DFT results

[r2SCAN+D4] BiCd2Br2 in P21/c: E_form = -0.57 eV/atom
[DFT (r2SCAN)] PbHg2Sc3Hf3N5 in P3m1: E_form = -1.52 eV/atom
[r2SCAN+rVV10] tin monophosphide in P-3m1: E_form = 0.03 eV/atom
[DFT (PBEsol)] ThTaC2 in Pnma: E_form = -0.52 eV/atom
[DFT (r2SCAN)] CsRhGeSe2S2 in R3: E_form = -0.75 eV/atom
[DFT (r2SCAN)] RbSr2GdSn12O16 in P3: E_form = -1.78 eV/atom
[DFT (r2SCAN)] Ba20OTe19 in P-1: E_form = -2.12 eV/atom
[r2SCANh] BaPd(TeO3)2 in C2/m: E_form = -1.46 eV/atom